Calculated properties

## reactant complex of the gas-phase protolysis WH2Cp2 + HI → WH2CpI + CpH, spin singlet
r2SCAN-D4//ωB97X-D3(BJ) results
remark: not checked against measurements
H_rel (298 K, separated reactants as zero): -36.8 kJ/mol

## reaction Al(CH3CH(CH2)CH3)3* → Al(CH3CH(CH2)CH3)2* + CH3CH(CH2)CH3* on Al-terminated θ-CuAl2(001) precovered with 15.9 Al per nm², surface cell area 1.83 nm²
r2SCAN+rVV10//rev-vdW-DF2 results
remark: the same calculation in rev-vdW-DF2 missed its lab check on clean surfaces' barriers; the surface itself rearranges; no saddle was found on the path
apparent activation energy along the proposed path, relative to the reactant in the gas phase: -1.39 eV

## Zn-doped GaAs (F-43m, 6.25% of Ga sites substituted, 1.4×10²¹ cm⁻³), periodic dopants in the neutral charge state, lattice vectors of the r2SCAN-relaxed undoped host, spin-orbit effects omitted
HSE06 on r2SCAN geometries results
remark: not checked against measurements
energy of the VBM above the Fermi level for the undoped host at the same hole concentration, assuming rigid bands: 0.354 eV
rigid-band DOS at EF of the host at the same p-type carrier concentration: 6.2e+21 per eV per cm³

## amorphous In-Ga-Zn oxide (In:Ga:Zn = 2:2:1), Ga atom (bonded to 5 O; to 4 O without the defect; 3.45 Å from the defect) at interstitial H (charge -1; as a hydroxyl; nearest metals Ga at 2.5 Å, In at 2.7 Å, Ga at 3.2 Å, In at 3.2 Å and Ga at 3.5 Å)
LAK on r2SCAN geometries results
remark: such values missed their lab check; a learned potential made the glass; it may ionize in a larger cell; metals trap two of the electrons, and in HSE06 such forms are almost never as stable as charge +1; includes a lasting rearrangement of the glass
nuclear quadrupole coupling constant C_Q of ⁷¹Ga: -26.0 MHz

## O/CoSi2(111) (fluorite, Si-terminated, 4.1 O atoms/nm², random deposition + anneal), 2-sample average, termination cut with the top plane 0.77 Å above the next (Co) plane, 147 Å² surface supercell
PBEsol + Boltzmann transport results
remark: the same calculation in r2SCAN missed its lab check on pure metals
degree of diffuse electron scattering, 1 - p (0 when purely specular): 0.803
surface-scattering contribution to the resistivity–thickness product per surface, thick-film limit: 14.92 μΩ cm nm

## NiSi (Pnma), Sb on Ni's site
RPBE results
remark: not checked against measurements
formation energy above that of the most favorable Sb site, at the Ni-rich extreme where the formation energy of a native defect falls to zero: 4.21 eV
formation energy above that of the most favorable Sb site, at the Si-rich extreme where the formation energy of a native defect falls to zero: 0.46 eV
defect formation energy relative to the lowest-energy Sb site, with chemical potentials halfway between their extremes: 2.33 eV

## MeCHO adsorbed on bare Co(0001), molecular adsorption, coverage 1.19 nm⁻²
r2SCAN+rVV10 results
shortest bond from adsorbate O to surface Co: 2.02 Å
shortest bond from adsorbate C to surface Co: 1.99 Å
largest C-O bond length change, adsorbed minus free molecule: 0.166 Å
largest C-H bond length change, adsorbed minus free molecule: -0.023 Å
largest change in d(C–C) from the free to the adsorbed molecule: 0.000 Å

## (benzene)(1,3-cyclohexadiene)ruthenium adsorbed on bare W(110), molecular adsorption, coverage 0.88 nm⁻²
r2SCAN+rVV10 results
remark: partly dissociated, with a bond stretched by over 18%
net QTAIM charge of the adsorbate: -1.97 e
change in surface work function due to the adsorbate: -1.18 eV

## gas-phase reaction LaBr2 → LaBr + Br
ωB97M(2)//PBE0-D3(BJ) results
remark: not checked against measurements; a ground state's spin is unsure
bond strength as the dissociation enthalpy at T = 298 K: 442.4 kJ/mol

## free-standing rock-salt (Fm-3m) MgO(210) slab with 16 cation layers, before adsorption
r2SCAN+rVV10 results
remark: this method missed its lab check
percentage change from bulk in the separation of cation layers 7 and 8 (labelled from the surface inwards, mean of upper and lower faces): 0.2 %
percentage change from bulk in the separation of cation layers 8 and 9 (labelled from the surface inwards, mean of upper and lower faces): -0.6 %

## the gas-phase reaction SiMe3(OiPr) → SiMe3(OH) + propene
ωB97M(2)//PBE0-D3(BJ) results
remark: not checked against measurements
ΔH(298 K) of reaction: 63.9 kJ/mol

## amorphous SiO2 with one OH group to six Si (modelled as Si36O75H6), reaction Si-O + HF → Si-F + H-O of one molecule with one Si-O bond, mean over 3 typical bonds
rev-vdW-DF2 on r2SCAN+rVV10 geometries results
remark: the same calculation in r2SCAN+rVV10 missed its lab check on reaction energies; the glass is a bond-switching model; at some sites the attacked bond doesn't fully break
reaction energy relative to the gas-phase molecule and the pristine glass (negative = exothermic): 0.04 eV

## rock salt ZrAs, after r2SCAN structural relaxation
HSE06 + Boltzmann transport with a constant mean free path results
remark: the same calculation in r2SCAN missed its lab check; the lattice has imaginary phonons at 295 K in one or more functionals
apparent carrier density 1/(e·abs(⟨RH⟩)) at 295 K: 3.46 ×10²² cm⁻³
Hall mobility per nm of mean free path at 295 K: 1.75 cm²/(V s)

## amorphous 1:2:1 indium-gallium-zinc oxide, Zn atom (bonded to 5 O; 3.59 Å from the defect) at an O vacancy holding one H (charge +1; as H on metal; the missing O was bonded to 1 In, 2 Ga and 1 Zn; nearest metals Ga at 1.8 Å, Ga at 2.1 Å, In at 2.2 Å, Zn at 2.4 Å and Zn at 3.6 Å)
r²SCAN results
remark: such values missed their lab check; a learned potential made the glass
nuclear quadrupole coupling constant C_Q of ⁶⁷Zn: -30.5 MHz
asymmetry parameter of the nuclear quadrupole interaction: 0.63

## transition state of the gas-phase ligand exchange Ni(CH2CHCH2)Cp + Al(CH3)3 → Ni(CH2CHCH2)(CH3) + Al(CH3)2Cp, step 1 of 2 on the singlet surface
ωB97X-D3(BJ) results
imaginary frequency ν‡ (absolute value): 129 cm⁻¹
Hirshfeld partial charge summed over the first reactant's atoms: 0.23 e

## aqueous cleavage of the Si-O bond of Si(OH)3-OPO(OH)2 (a cluster model of phosphosilicate glass) by water (helped by H3PO4), 3 additional explicit H₂O, etchant at 1 mol L⁻¹, alternative pathway (associative) rather than the lowest found
LC-ωPBE-D3(BJ)/SMD//B3LYP-D4 results
remark: this method missed its lab check
activation free energy at 25 °C (largest rise from the reactants or any earlier minimum): 65.2 kJ/mol